Within PET-OMat-S+D3(BJ) (machine-learned potential), trigonal ordered Rb$_{0.5}$K$_{2.5}$P [#156] ((0001)-plane biaxial strain: -0.75%) is found to have a lowest optical-branch frequency at the BZ center (negative for an imaginary mode) of 53.38 cm^-1.
tetragonal V$_8$Rh [#139] (-1.2% strain applied along the [001] axis) was studied in r2SCAN, where its lowest optical-branch frequency at the BZ center (negative for an imaginary mode) equals 147.6 cm^-1.
cubic Sr$_2$ScNbO$_6$ [#225] was studied in vdW-DF2, where its lowest optical-branch frequency at the BZ center (negative for an imaginary mode) equals -148.6 cm^-1.
ScAg3As2O8 [C2/m] was studied in PBEsol, where its lowest optical-branch frequency at the BZ center (negative for an imaginary mode) equals -26.49 cm^-1.
Within PBEsol, hexagonal Ba$_2$ZnCuP$_2$ [#187] is found to have a lowest optical-branch frequency at the BZ center (negative for an imaginary mode) of 77.96 cm^-1.
monoclinic Pb$_2$MgSnS$_4$ [#10] (keeping the Pb$_2$MgSnSe$_4$ lattice) was studied in PBEsol, where its lowest optical-branch frequency at the BZ center (negative for an imaginary mode) equals -65.67 cm^-1.
Within PBEsol, trigonal CsZnBiF$_6$ [#149] ((10-10)-plane biaxial strain: -1.5%) is found to have a lowest optical-branch frequency at the BZ center (negative for an imaginary mode) of -38.50 cm^-1, an average electronic part of the relative permittivity of 2.349 and an orientationally averaged refractive index in the long-wavelength limit of 1.533.
Within r2SCAN+D3(BJ), trigonal HfZr$_3$SSe$_7$ [#156] is found to have a lowest optical-branch frequency at the BZ center (negative for an imaginary mode) of 15.87 cm^-1.
L12 Pt3Sn [Pm-3m] was studied in PET-MAD-S 1.6 (machine-learned potential), where its lowest optical-branch frequency at the BZ center (negative for an imaginary mode) equals 83.30 cm^-1.
Within SOGGA, tetragonal TiPtNi$_2$ [#123] is found to have a lowest optical-branch frequency at the BZ center (negative for an imaginary mode) of 155.4 cm^-1.
monoclinic KTiO$_3$ [#12] was studied in HSE06, where its lowest optical-branch frequency at the BZ center (negative for an imaginary mode) equals -59.47 cm^-1.
Within HSE06, tetragonal SrCuSn [#129] is found to have a lowest optical-branch frequency at the BZ center (negative for an imaginary mode) of 48.90 cm^-1.
rhombohedral CdLa$_2$VO$_6$ [#148] was studied in r2SCAN, where its lowest optical-branch frequency at the BZ center (negative for an imaginary mode) equals -136.6 cm^-1.
Within HSE06, monoclinic Mg$_2$CdHgSe$_4$ [#6] (keeping the Mg$_2$CdHgTe$_4$ lattice) is found to have a lowest optical-branch frequency at the BZ center (negative for an imaginary mode) of 34.42 cm^-1.
KNaLiVTe4 [I-4] was studied in r2SCAN, where its lowest optical-branch frequency at the BZ center (negative for an imaginary mode) equals 33.90 cm^-1.
Ba2CoAl [R3m] was studied in PBEsol, where its lowest optical-branch frequency at the BZ center (negative for an imaginary mode) equals 39.21 cm^-1.